gas-phase dissociative electron attachment e⁻ + AcOMe → CH3OC(O)CH2 + H⁻, parent molecule: methyl acetate; PBE0-D3(BJ)//ωB97X-D3(BJ) (remark: not checked against measurements); thermodynamic threshold energy at 0 K: 3.45 eV
polar orthorhombic (Pca21) HfO2 with Al on 12.5% of the cation sites and compensating vacancies on 3.12% of the O sites, (001) film at 0% biaxial strain, one quasi-random Hf28Al4O62 cell; LDA (remark: not checked against measurements; a more distorted form of the stress-free polar phase is lower); cell length a: 5.182 Å; b-axis length: 4.937 Å; lattice constant c: 4.979 Å